Ga5AlN6 in C222
functional: LDA
remark: doubtful: it includes the strain energy of another functional's geometry
formation energy: -1.1 eV/atom

Hg4SeTe3 in #6
functional: PET-OMat-S (machine-learned potential)
lowest optical phonon at the zone centre (negative if imaginary): 16.21 cm⁻¹

HfCu3S4 in #215
functional: r2SCAN
density of states within about 0.4 eV of the Fermi level: 0.733 states/eV per atom

chalcopyrite CuAlSe2, (100) in-plane biaxial strain of +2%, no out-of-plane cell relaxation
functional: PBEsol
remark: doubtful
mean electronic relative permittivity: 8.580
long-wavelength refractive index (mean over directions): 2.929
measured: unstrained CuAlSe2 (I-42d): electronic permittivity 6.3 (298 K, from refractive index squared); unstrained CuAlSe2 (chalcopyrite, I-42d): refractive index 2.6